According to GGA-PBEsol, the (001) surface of cobalt [Fm-3m] (19.4 Å thin film) has a density of states within about 0.2 eV of the Fermi level of 1.183 states/eV per atom, a spin polarisation near the Fermi level of -74.70 % and a largest spin moment on one atom of 1.858 μB.
At the r²SCAN level, the (110) surface of Sn4Pt [Ccce] (5.6 Å thin film) shows a density of states within about 0.2 eV of the Fermi level of 0.382 states/eV per atom.